Computed values

| Crystal | Symmetry | System | Theory | Remark | Result |
|---|---|---|---|---|---|
| the reaction cyclo[C(CH2CH3)(Si)CHCHCHCH]* → (EtCp)* + Si* on Co/Si-terminated CoSi2(110) | - | - | optB88-vdW//rev-vdW-DF2 | not checked against measurements | reaction energy with each species adsorbed separately -0.02 eV |
| amorphous In-Zn mixed oxide with a molar In-to-Zn ratio of 1:1 | - | O atom (neighbours Zn at 2.03 Å (which has 4 O), In at 2.18 Å (4 O), In at 2.42 Å (5 O), In at 2.42 Å (6 O); 2.07 Å from the defect) at an O vacancy (charge +2; the missing O was bonded to 1 In and 2 Zn; nearest metals Zn at 2.0 Å, Zn at 2.1 Å, In at 2.2 Å, Zn at 3.4 Å and Zn at 3.6 Å) | LAK with a full core hole on r2SCAN geometries | such values missed their lab check; a learned potential made the glass | O K-edge XAS onset shift vs. the same atom in the defect-free structure -1.24 eV; E_centroid(with defect) − E_centroid(without defect) for the same atom's O K-edge absorption -0.76 eV |
| SiTi | Pnma | isolated 2.93 nm thick (100) slab, 36-atomic-layer slab, both surfaces Ti-terminated, unrelaxed spacing of 0.86 Å to the subsurface Si layer, T = 300 K, transport along [001] | DFT-r2SCAN | not checked against measurements | ballistic conductance normalised to width 7.26 G₀/nm; ballistic electrical conductance divided by cross-section area 0.192 ×10¹⁵ S/m²; bulk-normalized ballistic conductance per area 0.828; conductivity relative to bulk at the same constant relaxation time 0.520 |
| bare GaN(10-10) | - | ordered monolayer of the alcohol C18H38O (R-OH → RO* + H*, R = octadecyl, H* on a surface anion), 3.04 molecules per nm², 1 per cell | optB88-vdW on rev-vdW-DF2 geometries | this kind of calculation missed its lab check; such changes were mostly too negative | surface-dipole contribution to the work function change on coating (vacuum-level step, no band bending) -0.17 eV |
| Sb-substituted α-Ga2O3 (R-3c) ([Sb] = 2.6×10²¹ cm⁻³, 6.25% of Ga sites) | - | periodic dopants in charge state q = 0, undoped lattice parameters from r2SCAN, w/o SOC | DFT-r2SCAN | not checked against measurements | calculated mean energy of the in-gap impurity band above the valence band maximum 2.68 eV; calculated E_min − E_VBM for the impurity band in the gap 2.21 eV; calculated in-gap impurity band top (VBM = 0) 2.75 eV; fractional occupation of the impurity band in the band gap 100 %; fraction of the in-gap impurity band localized on Sb 34 %; total projected weight of the in-gap impurity states on Sb's neighbors 53 % |
| MgZn7Se8 | F-43m | interstitial B, an ordered alloy | r2SCAN with HSE06 band edges | a lower state may be missing | lowest thermodynamically stable charge state -1 e |
| amorphous In-Zn mixed oxide with a molar In-to-Zn ratio of 5:1 | - | In atom (with a share of the trapped electrons; neighbours O at 2.19, 2.21, 2.22, 2.49 and 2.55 Å; nearest metal In at 2.81 Å; 3.54 Å from the defect) at interstitial H (charge -1; as a hydroxyl; nearest metals Zn at 2.4 Å, In at 2.6 Å, In at 2.9 Å, In at 3.0 Å and In at 3.0 Å) | HSE06 on r2SCAN geometries | such values missed their lab check, which had only other elements; a learned potential made the glass; the structure isn't a minimum in HSE06; it may ionize in a larger cell; metals trap two of the electrons, and in HSE06 such forms are almost never as stable as charge +1; includes a lasting rearrangement of the glass | ¹¹⁵In NMR quadrupolar coupling parameter C_Q -308 MHz; electric-field-gradient (EFG) asymmetry η 0.45 |
| Si(111)–OH at 100% coverage of the Si atop sites | - | band of the symmetric Si-O stretch of O bonded to two Si (mixed with the symmetric Si-C stretch of CH3 bonded to Si; one mode per cell) at the reacting site after the step O-H* + SiMe3(NMe2) → O-SiMe3* + HNMe2, simulation cell of 1.2 nm² | DFT-PBEsol | an idealized termination; the product may have lower forms | bond length averaged over the stretching bonds 1.650 Å |